First-principles data

crystal, system, functional, remark, result
the gas-phase oxygen transfer CuI + N2O → CuOI + N2, -, CCSD(T)//ωB97X-D3(BJ), "the same calculation in ωB97M-V missed its lab check on activation energies; a large T1 diagnostic; a far lower saddle may exist; its basis overbinds saddles with such heavy atoms, so the barrier is probably too low", "TS enthalpy at 298 K vs. separated reactants (triplet path, step 1 of 2) 200.5 kJ mol⁻¹"
"interstitial Y in organosilicate glass (SiCOH), CH3/Si = 1/3", "q = +1 e, averaged over the simulation cells", DFT (r2SCAN), the glass is a bond-switching model, "Bader charge of yttrium (Y) at the beginning of the diffusion hop 2.25 e; net spin moment at the initial site of the migration path 0.0 μ_B; minimum Y–neighbour separation at the beginning of the migration path 2.06 angstrom; deformation energy of the glass, initial site of the hop 8.74 eV"
the aqueous cleavage of the Si-Si bond of SiHF2-SiH3 (a cluster model of silicon) by HF with H3O⁺, "3 further explicit waters, etchant at 1 mol/L, its parts already together, associative path", PBE0-D3(BJ)/SMD//B3LYP-D4, this method missed its lab check, "free energy of the pre-reaction complex with respect to the isolated reactants at 25 °C 37.7 kJ mol⁻¹; Gibbs free energy of the first transition state (Si-F bond formation) relative to the separated reactants at 25 °C 40.8 kJ mol⁻¹; G(adduct intermediate) − G(separated reactants) at 25 °C 42.2 kJ mol⁻¹; Gibbs energy ΔG of the second TS (silicon–silicon bond cleavage and hydrogen transfer) relative to the separate reactants at 25 °C 115.4 kJ mol⁻¹; G_rel of the product complex (25 °C, reference: infinitely separated reactants) -65.8 kJ mol⁻¹"
RuO(CH₂CHCHCH₂)(a) → RuO(a) + CH₂CHCHCH₂(a) on the ruthenium (10-15) surface, -, RPBE//rev-vdW-DF2, a bond is so stretched that an adsorbate may be little more than its pieces, activation energy from the adsorbed reactant 0.21 eV
amorphous oxide with a metal composition of In:Ga:Zn = 1:3:6, "O atom (bonded to 2 Ga and 1 Zn; 3.96 Å from the defect) (the lower in coupling of 2 such) at interstitial H (charge -1; as a hydroxyl; nearest metals Ga at 2.5 Å, Zn at 2.5 Å, In at 3.0 Å, In at 3.0 Å and Ga at 3.0 Å)", LAK on r2SCAN geometries, "such values missed their lab check; a learned potential made the glass; it may ionize in a larger cell; metals trap two of the electrons, and in HSE06 such forms are almost never as stable as charge +1", ¹⁷O QCC (C_Q) 5.05 MHz
"reaction intermediate of TiHCl₃ + BH₃ → TiH₂Cl₂ + BH₂Cl (ligand exchange, gas phase)", "in the singlet state, with the new bonds and those yet to be cleaved", PBE0-D3(BJ)//ωB97X-D3(BJ), not checked against measurements, ΔH_298 with respect to the isolated reactants -101.8 kJ mol⁻¹
clean aluminum (111) surface, "reaction GaMe3 → GaMe2* + Me* (dissociative adsorption), lateral cell area of 1.10 nm²", r2SCAN+rVV10, not checked against measurements, adsorption energy of the reactant before it reacts (negative values mean binding) -0.58 eV; E(product) − E(separated reactants) -0.64 eV
Pt on Si's site with added H near the interface of SiO2 on Si0.75Ge0.25(001) strained to Si, distance from interface 1 into the Si₀.₇₅Ge₀.₂₅: 3.4 Å, TASK, one site in one model; shallow levels aren't counted, equilibrium trap charge state with the Fermi level at E_v of Si₀.₇₅Ge₀.₂₅ 0.00 e; stable charge state at the CBM of Si₀.₇₅Ge₀.₂₅ -1 e